InTlRb<sub>2</sub>Te<sub>2</sub> (Pm, No. 6) by HSE06 => calculated VBM–CBM gap 1.49 eV